DFT results

DFT-HSE06 run on SmErNCl3 [#12] (remark: 4f levels left out) finished: calculated min. direct gap = 3.92 eV